Simulation summary

LAK ΔSCF on r2SCAN geometries predicts that a Zn atom (neighbours O at 1.94, 1.97 and 2.20 Å; H at 1.61 Å; nearest metal Zn at 2.76 Å; 1.61 Å from the defect) at interstitial H (charge -1; as H on metal; nearest metals Zn at 1.6 Å, In at 1.9 Å, Zn at 2.7 Å, Zn at 3.0 Å and Zn at 3.1 Å) in amorphous In-Zn oxide (In:Zn = 1:3) (remark: not checked against measurements; a learned potential made the glass; usually not the lowest form at this charge; without the cell's charged background, about 0.2 eV higher per unit of positive charge) has a core-level Zn 2p binding-energy shift (relative to its element's mean in the defect-free film) of 0.33 eV.

HSE06 ΔSCF on r2SCAN geometries gives a Zn atom (neighbours O at 1.94, 1.99, 2.01 and 2.05 Å; nearest metal Zn at 2.72 Å) in amorphous In-Ga-Zn oxide (In:Ga:Zn = 5:1:6) (defect-free, quenched sample 6) (remark: not checked against measurements; a learned potential made the glass) a core-level Zn 2p binding-energy shift (relative to its element's mean in the defect-free film) of 0.10 eV.

LAK ΔSCF on r2SCAN geometries predicts that a Zn atom (neighbours O at 1.94, 1.97, 1.97 and 1.99 Å; nearest metal Zn at 2.76 Å; 2.33 Å from the defect) at interstitial H (charge +1; as a hydroxyl; nearest metals Zn at 2.3 Å, Zn at 2.3 Å, Zn at 2.6 Å, Zn at 2.6 Å and Zn at 2.7 Å) in amorphous In-Zn oxide (In:Zn = 1:5) (remark: not checked against measurements; a learned potential made the glass; without the cell's charged background, about 0.2 eV higher per unit of positive charge) has a core-level Zn 2p binding-energy shift (relative to its element's mean in the defect-free film) of -0.25 eV.

HSE06 ΔSCF on r2SCAN geometries predicts that a Zn atom (with a share of the trapped electrons; neighbours O at 2.01, 2.02 and 2.26 Å; nearest metal Zn at 2.84 Å; 1.58 Å from the defect) at an O vacancy with one H 2.3 Å away (charge -1; as H on metal; the missing O was bonded to 2 In and 2 Zn; the metals nearest to the vacant site are Zn at 1.6 Å, In at 1.8 Å, Zn at 1.9 Å, In at 2.3 Å and Ga at 3.4 Å) in a-InGaZnO₄ obtained at a quenching rate of 270 K ps⁻¹ (remark: not checked against measurements; a learned potential made the glass; it may ionize in a larger cell; metals trap two of the electrons, and in HSE06 such forms are almost never as stable as charge +1; without the cell's charged background, about 0.2 eV higher per unit of positive charge) has a core-level Zn 2p binding-energy shift (relative to its element's mean in the defect-free film) of -0.01 eV.